Calculated properties

crystal	symmetry	method	E_f [eV/atom]
ReCo	Pmma	PBE	-0.08
Co2V3O8	R-3	r2SCAN+U	-2.05